First-principles data

[r2SCAN] lithium yttrium iridium oxide (LiY7Ir16O48) (space group Cm, No. 8): net magnetization = 0.0 μ_B/atom
[r2SCAN] PbCu5Pt2O12 (space group Pn-3): shear elastic modulus = 60 GPa, modulus of elasticity in tension = 162 GPa
[r²SCAN+rVV10] copper mercury bromide (CuHg3Br7) (space group R-3, No. 148): net magnetization = 0.0 μ_B/atom
[r²SCAN+U] calcium nickel iridium oxide (Ca2NiIrO6) (space group P21/c, No. 14), neutral O vacancy (V_O), oxygen chemical potential at its upper limit: formation energy = 3.4 eV